First-principles data

Calculations on Nb12Se3S (Fm-3) with LDA (remark: doubtful: it includes the strain energy of another functional's geometry) yield a ΔH_mix relative to Nb3S (Pm-3n) and Nb3Se (Pm-3n) of 3.127 meV atom⁻¹.